First-principles data

We ran DFT-LDA on Mn [P63/mmc] and found that its density of states within about 0.2 eV of the Fermi energy is 1.292 states/eV per atom.
When MnNi3Ga2 intermetallic [P-3m1] is calculated with vdW-DF2, the density of states within about 0.2 eV of the Fermi energy is 0.622 states/eV per atom, the near-E_F spin polarization is -30.80 % and the max. atomic spin moment m_s is 3.187 μB.
We ran r2SCAN meta-GGA on the (10-11) face of RhPd4 intermetallic [R-3m] (slab thickness = 7.1 Å) (remark: doubtful: the average over energy may be far from the value at the Fermi level itself, and can even change the other way) and found that its density of states within about 0.2 eV of the Fermi energy is 1.767 states/eV per atom.
We ran DFT (PBEsol) on the (10-10) face of Mg4AuZn3 intermetallic [R-3m] (slab thickness = 4.0 Å) (remark: doubtful) and found that its density of states within about 0.2 eV of the Fermi energy is 0.415 states/eV per atom.
When the (10-10) face of Sc2HfZn6 intermetallic [P6/mmm] (slab thickness = 6.4 Å) is calculated with DFT (PBEsol), the density of states within about 0.2 eV of the Fermi energy is 1.061 states/eV per atom.
When a (11-20) film of Ni2Ga2Al (about 8 Å thick (on the ordered crystal's own axes), with Si for the outermost Al) is calculated with HISS, the density of states within about 0.2 eV of the Fermi energy is 0.316 states/eV per atom.
We ran EV93 on the (010) face of hafnium palladium silicide (HfPdSi2) [Pmc2_1] (slab thickness = 13.9 Å) and found that its density of states within about 0.2 eV of the Fermi energy is 0.600 states/eV per atom.
We ran SOGGA on the (100) face of hafnium nickel germanide (HfNiGe2) [P4/nmm] (slab thickness = 9.5 Å) and found that its density of states within about 0.2 eV of the Fermi energy is 0.618 states/eV per atom.
We ran r2SCAN+D3(BJ)-ATM on the (100) face of BaScAu intermetallic [P4/nmm] (slab thickness = 12.0 Å) and found that its density of states within about 0.2 eV of the Fermi energy is 1.336 states/eV per atom.
We ran DFT (PBEsol) on Eu [P63/mmc] (remark: doubtful) and found that its density of states within about 0.2 eV of the Fermi energy is 1.901 states/eV per atom.
When the (100) face of LaPd2Sn2 intermetallic [C2/m] (slab thickness = 8.4 Å) is calculated with r2SCAN meta-GGA, the density of states within about 0.2 eV of the Fermi energy is 0.747 states/eV per atom.
We ran r2SCAN meta-GGA on the (10-10) face of Mg3Y3RhPd2 intermetallic [P-62m] (slab thickness = 6.3 Å) (remark: doubtful) and found that its density of states within about 0.2 eV of the Fermi energy is 0.667 states/eV per atom.
We ran optB88-vdW on TiSi2-type TiGe2 and found that its density of states within about 0.2 eV of the Fermi energy is 0.386 states/eV per atom.
When the (101) surface of Sc2HfRu3 [P4/mmm] (9.1 Å film) is calculated with r2SCAN meta-GGA, the density of states within about 0.2 eV of the Fermi energy is 0.735 states/eV per atom.
We ran HSE06 hybrid DFT on Mg2In7 [P-31m] (remark: doubtful) and found that its density of states within about 0.2 eV of the Fermi energy is 0.298 states/eV per atom.
When L10 VPt is calculated with r2SCAN meta-GGA, the density of states within about 0.2 eV of the Fermi energy is 0.616 states/eV per atom and the average Fermi velocity is 4.973 10⁵ m/s.
When Nb5Cr4Fe intermetallic [P4/mmm] is calculated with DFT (PBEsol), the density of states within about 0.2 eV of the Fermi energy is 0.750 states/eV per atom, the near-E_F spin polarization is 2.41 %, the shear modulus (VRH average) is 67.93 GPa, the Hill Young's modulus E_H is 184.9 GPa, the elastic modulus C11 is 381.4 GPa and the elastic modulus C12 is 147.5 GPa.
When the (110) face of Sc4FeAl3 intermetallic [P4/mmm] (slab thickness = 6.8 Å) is calculated with HSE06 hybrid DFT, the density of states within about 0.2 eV of the Fermi energy is 0.566 states/eV per atom.
When a film with its surfaces parallel to the (100) planes of Ti2Pt intermetallic (thickness ≈ 8 Å, Rh substituted for the outermost Pt) is calculated with DFT (PBEsol), the density of states within about 0.2 eV of the Fermi energy is 1.242 states/eV per atom.
We ran r2SCAN+SOC on the (0001) face of palladium gold bismuth antimonide (Pd3AuBi2Sb6) [R-3] (slab thickness = 11.1 Å) and found that its density of states within about 0.2 eV of the Fermi energy is 0.439 states/eV per atom.
We ran DFT (PBEsol) on the (001) face of Au6CuAl2 intermetallic [Fmmm] (slab thickness = 12.4 Å) (remark: doubtful) and found that its density of states within about 0.2 eV of the Fermi energy is 0.321 states/eV per atom.
We ran DFT (PBEsol) on the (110) surface of V5Cr3 [P4/mmm] (4.1 Å film) (remark: doubtful) and found that its density of states within about 0.2 eV of the Fermi energy is 1.706 states/eV per atom.
When the (11-20) face of Ru4RhNi intermetallic [P3m1] (slab thickness = 8.0 Å) is calculated with r2SCAN meta-GGA, the density of states within about 0.2 eV of the Fermi energy is 1.446 states/eV per atom.
When the (110) face of Ir5InGa4 intermetallic [P4/mmm] (slab thickness = 8.5 Å) is calculated with r2SCAN meta-GGA, the density of states within about 0.2 eV of the Fermi energy is 0.431 states/eV per atom.